First-principles data

- CuIr in P$\bar{6}$m2, +0.75% biaxial strain parallel to (0001): DFT (PBEsol) V/N 13.2 Å3/atom